{"formula": "In₂Sb", "sg": "C2/m", "xc": "PBEsol", "lowest optical-branch frequency at the BZ center (negative for an imaginary mode) [1/cm]": 20.06}